{"compound": "monoclinic Mo4W3", "space_group": "C2/m", "method": "PBEsol", "volume [Å³/atom]": 15.5}
{"compound": "Tl2VCl6", "space_group": "Fm-3m", "method": "r2SCAN", "volume [Å³/atom]": 25.7}
{"compound": "tetragonal Al2ZnW", "space_group": "I-4m2", "method": "PET-MAD-S 1.6 (machine-learned potential)", "volume [Å³/atom]": 14.6}
{"compound": "NiAg2Ir4", "space_group": "Cm", "method": "r2SCAN", "volume [Å³/atom]": 14.4}
{"compound": "orthorhombic RuFe5Ti3Ge3", "space_group": "Imm2", "method": "r2SCAN", "volume [Å³/atom]": 12.2}
{"compound": "orthorhombic Bi2NiCs2", "space_group": "Cmcm", "method": "PET-OMat-S+D3(BJ) (machine-learned potential)", "volume [Å³/atom]": 38.1}
{"compound": "Ag2Cu4AsPS8", "space_group": "Pm", "method": "HSE06", "volume [Å³/atom]": 19.3}
{"compound": "orthorhombic AgAuK2O4", "space_group": "Amm2", "method": "r2SCAN", "volume [Å³/atom]": 18.9}
{"compound": "tetragonal CoRuSr2Si2", "space_group": "P-4m2", "method": "r2SCAN", "volume [Å³/atom]": 24.3}
{"compound": "orthorhombic Fe3Ce2LaGe9", "space_group": "Fmm2", "method": "PET-OMat-S (machine-learned potential)", "volume [Å³/atom]": 18.6}
{"compound": "tetragonal InCaN", "space_group": "P4/nmm", "method": "PET-OMat-S (machine-learned potential)", "volume [Å³/atom]": 18.7}
{"compound": "Pd2Ge2S4TeSe", "space_group": "Cm", "method": "vdW-DF-cx", "volume [Å³/atom]": 22.7}